Simulation summary

The reaction Mo(NtBu)2(NMe2)2 → Mo(NtBu)2(NMe2)* + NMe2* (Mo(NtBu)2(NMe2)2 = bis(tert-butylimido)bis(dimethylamido)molybdenum) on bare Cu(111) (1.48 nm² cell) was studied in r2SCAN+rVV10 (remark: not checked against measurements), where its ΔE_rxn (separated reactants → adsorbed products, surface annealed) equals -2.28 eV.

Within r2SCAN+rVV10//rev-vdW-DF2, CH2C* dissociation into CH2* and C* on the Hf/N-terminated HfN(100) surface (remark: not checked against measurements; the program warned about an electronic state) is found to have a reaction energy with each species adsorbed separately of 0.47 eV.

the reaction CH3CH2OH* → CH3CH2O* + H* on Ru(0001) precovered with 1.9 (Cp) per nm² (1.59 nm² cell) was studied in RPBE//rev-vdW-DF2 (remark: not checked against measurements), where its reaction energy with each species adsorbed separately equals -0.52 eV.

Within rev-vdW-DF2, the reaction CH3CC* → CH2CC* + H* on Si-terminated tetragonal MoSi2(112) (remark: not checked against measurements; the surface itself rearranges) is found to have a reaction energy with each species adsorbed separately of 0.45 eV.

The reaction O-Hf(C5H5)(NMe2)2* + O3 → O-Hf(NMe2)2(C5H5O3)* (oxidant's insertion; following O-H* + HfCp(NMe2)3 → O-Hf(C5H5)(NMe2)2* + HNMe2; the grafted Hf is bonded to one O of the surface) on low-cristobalite SiO2(101) with 4.9 single silanol groups per square nanometre (surface supercell of 1.63 nm²) was studied in r2SCAN+rVV10 (remark: not checked against measurements), where its overall reaction energy, from the separated reactants to the product equals -0.84 eV and its reaction energy for the lowest-energy site found, from separated reactants to product equals -1.06 eV.

the dissociation of adsorbed CH3 into adsorbed CH2 and H on Rh(111) was studied in optB88-vdW//rev-vdW-DF2 (remark: not checked against measurements), where its reaction energy with each species adsorbed separately equals -0.12 eV.

the decomposition of SiClF* into SiF* and Cl* over Ni/Si-terminated NiSi(010) (lattice constants ordered b < a < c) was studied in optB88-vdW//rev-vdW-DF2 (remark: not checked against measurements), where its reaction energy with each species adsorbed separately equals -0.27 eV.

Within r2SCAN+rVV10, the reaction SiH4(g) + Cl* → SiH3* + HCl(g) (exchange with a surface group; the two bonds swap partners) at a surface Ge atom next to Si on Cl/Si(001)-(2×1) (surface supercell of 2.36 nm²) (remark: not checked against measurements; other bonds change too) is found to have an energy of reaction between isolated reactants and isolated products of 0.23 eV and a reaction energy excluding product desorption (separated reactants to adsorbed products) of 0.33 eV.

Within r2SCAN+rVV10, the reaction OMe* + H* → MeOH (ligand's removal by adsorbed hydrogen; following MeOH → OMe* + H*) on unpassivated Mo(110) surface (surface supercell of 1.12 nm²) (remark: not checked against measurements) is found to have a reaction energy to the separated products of 2.67 eV, an energy change of reaction up to the adsorbed products of 1.71 eV and a desorption energy E_des (gaseous product) of 0.96 eV.

Within rev-vdW-DF2//r2SCAN+rVV10, the etch step (*Si)CF3 + HF(g) → *SiF + CHF3(g) (HF breaking the last C-Si back bond; once the site has reacted with 2 F2; C in place of the reacting Si atom) on fluorine-passivated Si(100)-2×1 surface with one fluorine atom on each dimer atom (in-plane cell area of 1.18 nm²) (remark: not checked against measurements; may include the relief of strain in an etched pit) is found to have an E(separated products) − E(separated reactants) of -1.35 eV, a final-state energy relative to the separated reactants (products still adsorbed) of -1.64 eV and a desorption energy E_des of the volatile product of 0.29 eV.

Within optB88-vdW//rev-vdW-DF2, the dissociation of adsorbed SiO into adsorbed O and Si on Ir(211) (remark: not checked against measurements) is found to have a reaction energy with each species adsorbed separately of 0.04 eV.

the dissociation of adsorbed cyclo[C(CH2CH3)(SiH3)CHCHCHCH] into adsorbed EtCp and SiH3 on the Si-terminated IrSi(011) surface (lattice parameters b < a < c) was studied in optB88-vdW//rev-vdW-DF2 (remark: not checked against measurements), where its reaction energy with each species adsorbed separately equals -0.97 eV.

Within r2SCAN+rVV10//rev-vdW-DF2, Si3H8(ads) → SiH3SiH2SiH2(ads) + H(ads) on CoSi(100) with mixed Co/Si termination (remark: not checked against measurements; an adsorbate has partly split; the slab's lower magnetic state isn't used) is found to have a reaction energy with each species adsorbed separately of -0.41 eV.

Within RPBE//rev-vdW-DF2, the reaction Al(C2H5)(EtCp)* → Al(C2H5)* + (EtCp)* on Al/Co-terminated CoAl(110) (remark: this method puts whole depositions too far uphill; the program warned about an electronic state) is found to have a reaction energy with each species adsorbed separately of -0.31 eV.

decomposition of adsorbed CH3C(C)(CH2)NH2 to adsorbed CH3C(C)NH2 and adsorbed CH2 on the Co(0001) surface was studied in RPBE//rev-vdW-DF2 (remark: not checked against measurements), where its reaction energy with each species adsorbed separately equals -0.13 eV.

The reaction Mo(cht)(CO)3 → Mo(cht)(CO)2* + CO* (Mo(cht)(CO)3 = tricarbonyl(cycloheptatriene)molybdenum) at a full inhibitor layer of 3-hexyne (bound by hexyne → C6H9* + ½ H2; 3.4 per nm²) on bare W(110) slab (supercell area of 1.48 nm²) was studied in r2SCAN+rVV10 (remark: not checked against measurements; a product has no bond to the surface, and might desorb), where its reaction energy before product desorption, relative to the separated reactants equals 1.15 eV.

The reaction N-H* + Ru(EtCp)2 → N-Ru(EtCp)* + EtCpH (Ru(EtCp)2 = bis(ethylcyclopentadienyl)ruthenium) at a full inhibitor layer of acetic acid (bound by AcOH + NH2* → C2H3O2* + NH3; 4.3 per nm²), less one molecule per cell, on amorphous Si3N4 with 4.3 NH2 and 4.3 NH per nm² (1.16 nm² cell) was studied in HSE06-D3(BJ)//r2SCAN+rVV10 (remark: not checked against measurements; its edge-sharing tetrahedra may be unusually reactive; one patch of a glass that a learned potential made; the slab has a lower form), where its reaction energy before product desorption, relative to the separated reactants equals 1.51 eV.

the reaction COOH* → CO* + OH* on Al-terminated RuAl(100) was studied in optB88-vdW//rev-vdW-DF2 (remark: not checked against measurements), where its reaction energy with each species adsorbed separately equals -0.38 eV.

Within rev-vdW-DF2//r2SCAN+rVV10, the reaction O-H* + MoCp2H2 → O-MoH2(C5H5)* + CpH (MoCp2H2 = bis(cyclopentadienyl)dihydridomolybdenum) on amorphous TiO2 with 4.1×10¹⁴ OH/cm² (supercell area of 1.46 nm²) (remark: not checked against measurements; one patch of a glass that a learned potential made) is found to have a reaction energy before product desorption, relative to the separated reactants of 0.13 eV, a ΔE, separated reactants → separated products of 0.59 eV, a reaction energy from the separated reactants to the separated products, with the surface annealed of 0.38 eV and a desorption energy E_des of the gas-phase product of 0.46 eV.

Within RPBE//rev-vdW-DF2, IrF2(ads) → IrF(ads) + F(ads) on IrAl(110) with mixed Al/Ir termination (remark: this method puts whole depositions too far uphill) is found to have a reaction energy with each species adsorbed separately of -0.63 eV.

Within optB88-vdW//r2SCAN+rVV10, the reaction O-H* + HfCl4 → O-HfCl3* + HCl at a full inhibitor layer of hexanethiol (bound by HexSH + OH* → C6H13S* + H2O; 4.2 per nm²), less one molecule per cell, on amorphous HfO2 with 6.7 OH per nm² (1.19 nm² cell) (remark: not checked against measurements; one patch of a glass that a learned potential made; the separated products may be too high) is found to have a ΔE, separated reactants → separated products of -0.92 eV.

the reaction N2* → 2 N* on Si/Ti-terminated C54-TiSi2(131) (axes a < b < c) was studied in RPBE//rev-vdW-DF2 (remark: not checked against measurements), where its reaction energy with each species adsorbed separately equals -2.24 eV.

The reaction Mo(PhEt)2 → Mo(PhEt)* + PhEt (Mo(PhEt)2 = bis(ethylbenzene)molybdenum) on amorphous Al2O3 with 7.2×10¹⁴ OH/cm² (supercell area of 2.22 nm²) was studied in optB88-vdW//r2SCAN+rVV10 (remark: not checked against measurements; one patch of a glass that a learned potential made; other bonds change too; the slab has a lower form), where its reaction energy before product desorption, relative to the separated reactants equals 0.45 eV, its ΔE, separated reactants → separated products equals 1.23 eV and its desorption energy E_des of the gas-phase product equals 0.78 eV.

Within rev-vdW-DF2, the Mo(NH3)Cl4(ad) → Mo(HCl)(NH2)Cl3(ad) step on the Mo/N termination of β-Mo2N(001) (remark: this method puts whole depositions too far uphill) is found to have a reaction energy with each species adsorbed separately of 1.17 eV.